We ran r²SCAN+rVV10 on Cu4AuPO4 (space group P-1, No. 2) and found that its volume is 11.7 Å³/atom.
When the titanium carbide Ti3C (space group C2/m, No. 12) is calculated with DFT (r2SCAN), the net moment is 0.00 μB/atom.
We ran DFT (r2SCAN) on TiRuTeO7 (space group P21/c) and found that its net moment is 0.00 μB/atom.
When the scandium tungsten rhenium carbide ScW2Re2C4 (space group P3m1, No. 156) is calculated with DFT (r2SCAN), the volume is 11.0 Å³/atom.
When the chromium zinc phosphide CrZn3P4 (space group P21/c, No. 14) is calculated with r²SCAN+rVV10, the density is 4.78 g/cm³, the energy above competing phases is 79 meV/atom, the cohesive energy is 3.15 eV/atom and the states at Fermi level is 0.08 per eV per atom.
When the Na-Zn-Bi compound NaZnBi6 (space group R-3, No. 148) is calculated with DFT (r2SCAN), the density is 8.03 g/cm³, the energy above competing phases is 125 meV/atom, the cohesive energy is 2.01 eV/atom and the states at Fermi level is 0.17 per eV per atom.
When the (0001) facet of cesium potassium barium antimonide Cs3K7BaSb4 (space group R3m, No. 160) is calculated with DFT (r2SCAN) (remark: perhaps lowered by a distortion), the surface energy is 0.25 J/m2.
When the strontium lanthanum niobium arsenide Sr2La2NbAs5 (space group Pmc21, No. 26) (no spin) is calculated with DFT (r2SCAN), the volume is 28.9 Å³/atom.